Calculated properties

We ran PBEsol on Br3CsZr(10-10) surface (space group P63/mmc, hexagonal) (13.8 Å thick film) and found that its average nearest-neighbor distance ⟨dNN⟩ is 2.927 Å, its film thickness (nucleus to nucleus) is 11.69 Å and its smallest interatomic separation is 2.753 Å. We ran PBE+D3(BJ) on a neutral vacant H site (Va_H) in rock-salt HRb (space group Fm-3m, cubic) (32 atoms/cell) and found that its total magnetic moment per cell is 1 μB and its maximum local spin moment is 0.120 μB. When CrNi3 (space group P-6m2, hexagonal) is calculated with SevenNet-l3i5 (machine-learned potential), the shear modulus (VRH average) is 72.56 GPa, the Young's modulus (Voigt–Reuss–Hill average) is 198.7 GPa, the c11 is 367.9 GPa, the c12 is 236.7 GPa, the c13 is 159.7 GPa and the c33 is 424.2 GPa. We ran PBEsol on Ag2GeS3(100) surface (space group Cmc21, orthorhombic) (5.8 Å thick film) and found that its E_vac − E_VBM is 5.7 eV. When FeNiTe2 (space group P-3m1) is calculated with PET-OMat-S (machine-learned potential), the volume per atom is 18 Å3/atom. When a sheet of HfZrSe4 (space group P21/m) (1 layer) is calculated with HSE06@PBE, the electron affinity is 4.7 eV. We ran PBEsol+D3(BJ) on a neutral vacant Te site (Va_Te) (site 3 of 4) in a sheet of BiSbSeTe2 (20 atoms per supercell, pure elements as reference) (remark: doubtful: it includes the strain energy of another functional's geometry) and found that its defect formation energy is 1.7 eV. We ran PBEsol on a neutral B vacancy in GaBP2 (space group P3m1) (36-atom cell) (remark: doubtful) and found that its calculated largest Eg near the Fermi energy is 0.327 eV and its calculated energy separation between the highest filled and lowest empty states is 0.000 eV. We ran PBE on Nb substituting for Ti in TiAl (space group C2/m) (1 in 18) and found that its electronic density of states near the Fermi level (within about 0.4 eV) is 0.681 states/eV per atom. We ran r²SCAN+D3(BJ) on a 2D sheet of BiSbSe2Te (space group R3m, rhombohedral) (1L) and found that its electron affinity is 4.6 eV. When vanadium-site Mo (Mo_V) (8-fold site) in Si3V5 (space group P63/mcm, hexagonal) (on 1 of 20 sublattice sites) is calculated with r2SCAN (remark: doubtful), the total magnetic moment per cell is 8.097 μB. When MoN2Nb (space group P-6m2, hexagonal) is calculated with AM05, the calculated VBM–CBM gap is 0.0 eV.